We ran PET-MAD-S 1.6 (machine-learned potential) on Hf5N3Sc2 (space group R-3m) and found that its formation energy is -1.14 eV atom⁻¹.
We ran optB86b-vdW on As2CrV (space group Pmc21) (remark: doubtful: it includes the strain energy of another functional's geometry) and found that its formation energy is -0.32 eV atom⁻¹.
We ran DFT-HSE06 on HfMnIr2Co2Ga2 (space group P-4m2) (remark: doubtful: it includes the strain energy of another functional's geometry) and found that its formation energy is -0.65 eV atom⁻¹.
We ran MACE-MPA-0 (machine-learned potential) on BiInSn (space group I4mm) (remark: doubtful: it relaxed to a cell whose proportions differ from the given one's by over 8%) and found that its formation energy is 0.04 eV atom⁻¹.
We ran DFT (LDA) on Cd2MgS2Se (space group Imm2) (remark: doubtful: it includes the strain energy of another functional's geometry) and found that its formation energy is -0.88 eV atom⁻¹.
We ran OFR2 on Al2Co3Ni (space group Cm) (remark: doubtful: it includes the strain energy of another functional's geometry) and found that its formation energy is -0.20 eV atom⁻¹.
When Co4GaRu3 (space group P4/mmm) is calculated with DFT-PBEsol, the formation energy is 0.06 eV atom⁻¹.
We ran DFT-PBEsol on Hf2W (space group C2/m) and found that its formation energy is 0.05 eV atom⁻¹.
When Ag2CuAsS4 (space group Ama2) is calculated with MACE-MPA-0 (machine-learned potential), the formation energy is -0.04 eV atom⁻¹.
When Cd3HgS2Se2 (space group R3m) is calculated with PET-OMat-S (machine-learned potential), the formation energy is -0.51 eV atom⁻¹.
When FNZn2 (space group I41/amd) is calculated with DFT-PBEsol, the formation energy is -0.80 eV atom⁻¹.
We ran DFT-r2SCAN on Al4CoNiRh2 (space group P4/mmm) and found that its formation energy is -0.88 eV atom⁻¹.
We ran DFT-PBEsol on Cr2CuPt (space group P4/mmm) and found that its formation energy is 0.03 eV atom⁻¹.
We ran rVV10 on C6H9GaF3NO (space group P21/c) and found that its formation energy is -0.73 eV atom⁻¹.
When Ti4O5 (space group I4/m) is calculated with WC (remark: doubtful: it includes the strain energy of another functional's geometry), the formation energy is -2.93 eV atom⁻¹.
When C3Ta2VW (space group R3m) is calculated with DFT-PBEsol, the formation energy is -0.46 eV atom⁻¹.
We ran r2SCAN+D3(BJ) on S8Sn3V (space group P3m1) and found that its formation energy is -0.65 eV atom⁻¹.
We ran DFT-PBEsol on NaNdSe2 (space group R-3m) and found that its formation energy is -1.64 eV atom⁻¹.
We ran DFT-PBEsol on KLaO6Ti2 (space group P4/mmm) and found that its formation energy is -3.19 eV atom⁻¹.
We ran DFT-r2SCAN on CoB4O7 (space group Cmcm) (spins ferromagnetic) and found that its formation energy is -2.36 eV atom⁻¹.
When AgGaSe2 (space group P-4m2) is calculated with DFT-r2SCAN, the formation energy is -0.51 eV atom⁻¹. In the lab, AgGaSe2 (I-42d) shows a formation enthalpy of -239.4 kJ/mol (298 K, EMF).
We ran GAM on BaCu2O3 (space group Cmmm) (remark: doubtful: it includes the strain energy of another functional's geometry) and found that its formation energy is -0.99 eV atom⁻¹.
We ran PET-OMat-S (machine-learned potential) on Mn4VFeGe2N2 (space group I422) and found that its formation energy is -0.35 eV atom⁻¹.
When HgIInTe (space group P3m1) is calculated with optB88-vdW, the formation energy is -0.51 eV atom⁻¹.
When AgAl2CuO4 (space group P-6m2) is calculated with DFT-r2SCAN, the formation energy is -2.28 eV atom⁻¹.
We ran MS-B86bl on Ba2Bi2Se7 (space group Imma) (remark: doubtful: it includes the strain energy of another functional's geometry) and found that its formation energy is -0.76 eV atom⁻¹.
When FeGa3Mn2 (space group P4/mmm) is calculated with DFT-PBEsol, the formation energy is -0.14 eV atom⁻¹.
When Al7Co2Ru2 (space group C2/m) is calculated with BEEF-vdW, the formation energy is -0.46 eV atom⁻¹.
When AgCuYZn (space group F-43m) is calculated with DFT-r2SCAN, the formation energy is -0.18 eV atom⁻¹.
When CrW3Zr2 (space group R-3m) is calculated with LAK (remark: doubtful: it includes the strain energy of another functional's geometry), the formation energy is 0.02 eV atom⁻¹.
When S10SnZr4 (space group C2/m) is calculated with r2SCAN+D3(BJ), the formation energy is -1.59 eV atom⁻¹.
We ran DFT-PBEsol on Ga2NiPtZr8 (space group P422) and found that its formation energy is -0.52 eV atom⁻¹.